DFT results

| Crystal | Space group | System | Method | Remark | Density of states within about 0.2 eV of the Fermi energy [states/eV per atom] |
|---|---|---|---|---|---|
| PtAg<sub>5</sub> | No. 123 | (110) surface plane, t<sub>film</sub> = 4.0 Å | r²SCAN+SOC | doubtful | 0.428 |